formula  functional  remark  result
amorphous Si18Se53.3S28.7  DFT-HSE06  a learned potential made the glass  computed bandgap without tail states 2.68 eV
Si0.4Mg0.36Al0.24O1.52 glass  DFT-r2SCAN  a learned potential made the glass  static relative permittivity 6.76
amorphous Si72B28 oxide  r2SCAN+rVV10  a learned potential made the glass  volumetric mass density 2.117 g/cc; elastic modulus (E) 51.8 GPa; mean cation coordination number 3.71; average bond length 1.562 Å; energy of formation from the elements -2.86 eV/atom
As5S70Se25 glass  r2SCAN with HSE06's shift  a learned potential made the glass  refractive index at 1550 nm 2.241
Zn0.5W0.2Ge0.15Si0.15O1.7 glass  r2SCAN+rVV10  a learned potential made the glass  volumetric mass density 5.206 g/cc; elastic modulus (E) 64.8 GPa; mean cation coordination number 4.49; average bond length 1.873 Å; energy of formation from the elements -2.05 eV/atom
amorphous Co76B15Nb9  DFT-r2SCAN  a learned potential made the glass  volumetric mass density 8.536 g/cc; mean coordination number 12.3; average bond length 2.479 Å; energy of formation from the elements 0.0201 eV/atom
La0.5Zr0.36Sc0.14O1.68 glass  r2SCAN with HSE06's shift  a learned potential made the glass  computed Tauc-plot optical bandgap 5.12 eV; refractive index at 633 nm 2.118
amorphous As25Si20Ge15S40  DFT-HSE06  a learned potential made the glass  computed bandgap without tail states 2.27 eV